formula & system & method & CN_eff(Zr) & average bond length of Zr [Å] & CN_eff(O) & average bond length of O [Å] \\
\hline
antipolar o-ZrO2 (Pbca) with uncompensated V_O on 1.56% of O sites & sharing the in-plane lattice of the polar phase's (001) film at -2% biaxial strain, in the orientation where its own energy is lowest, Zr32O63 computational cell & r2SCAN+rVV10 & 6.7 & 2.149 & 3.4 & 2.147 \\